In5Ru2Mg3 (Cmcm) by DFT-r2SCAN → calculated energy gap 0.00 eV
HgCu2Se2 (P2_1/c) by r²SCAN+rVV10 → calculated energy gap 0.31 eV
Mn7O12P (I4_1/acd) by r²SCAN+U → calculated energy gap 0.00 eV
V2IrO6 (P-31m) by r²SCAN+U → calculated energy gap 0.00 eV
Au4SrS3 (I4/m) by DFT-r2SCAN → calculated energy gap 1.85 eV
NiTeO4 (I41md) by r²SCAN+U → calculated energy gap 0.19 eV
Zr3HfTh2Se6S6 (P-1) by DFT-HSE06 → calculated energy gap 1.03 eV
ReTa4Ba3O15 (P4/mbm) by DFT-HSE06 → calculated energy gap 0.00 eV
Sb2SiS5 (I4mm) by r²SCAN+rVV10 → calculated energy gap 0.21 eV
Cu4BaO5 (P4/m) by DFT-r2SCAN → calculated energy gap 1.00 eV
WHf2O7 (P4/nmm) by r²SCAN+rVV10 → calculated energy gap 1.61 eV
Sc2RbPS2 (P-3m1) by DFT-HSE06 → calculated energy gap 1.08 eV
CaLiP (P4/nmm) by an optimally tuned hybrid → calculated energy gap 2.06 eV
MoMnKO4F (C2/c) by DFT-HSE06 → calculated energy gap 4.22 eV
TaYF8 (P-1) by r²SCAN+rVV10 → calculated energy gap 5.93 eV
Th4FeCoC4H2 (Pmmm) by DFT-r2SCAN → calculated energy gap 0.00 eV
Hg3BeS4 (I-42m) by r²SCAN+rVV10 → calculated energy gap 0.79 eV
MoTa2C2 (R3m) by DFT-r2SCAN → calculated energy gap 0.00 eV
2H-MoS2 by DFT-HSE06 → calculated energy gap 1.44 eV
LaCaBaF7 (P2_1/c), spin-restricted by r²SCAN+U → calculated energy gap 6.94 eV
Sr3Tc4O12 (Im-3m) by DFT-r2SCAN → calculated energy gap 0.00 eV
RhC2O5 (Pbam) by r²SCAN+rVV10 → calculated energy gap 1.70 eV
Ca10Cs5Br2Cl2F21 (C2) by DFT-r2SCAN → calculated energy gap 4.90 eV
Zn3PoO6 (R3) by DFT-HSE06 → calculated energy gap 1.63 eV
Sc3TmO6 (I2_12_12_1) by DFT-r2SCAN (remark: 4f levels left out) → calculated energy gap 4.66 eV
ScZn2LiS4 (Pmn2_1) by DFT-HSE06 → calculated energy gap 3.76 eV
spinel CdCr2S4 (Fd-3m) by DFT-HSE06 → calculated energy gap 1.98 eV [measured: optical gap 1.6 eV (spinel, 300 K, approximate)]
ZrSc4N2 (C2/m) by DFT-r2SCAN → calculated energy gap 0.00 eV
Zn2Fe6S11 (C2) by DFT-HSE06 → calculated energy gap 2.05 eV
RuFe17Cu12O40 (C2/m) by DFT-r2SCAN → calculated energy gap 0.13 eV
SiO2 (I4/m) by DFT-HSE06 → calculated energy gap 8.51 eV [measured: SiO2 (phase not stated): band gap 9.0 eV (indirect)]
RuBaI6 (P-1) by r²SCAN+rVV10 → calculated energy gap 0.43 eV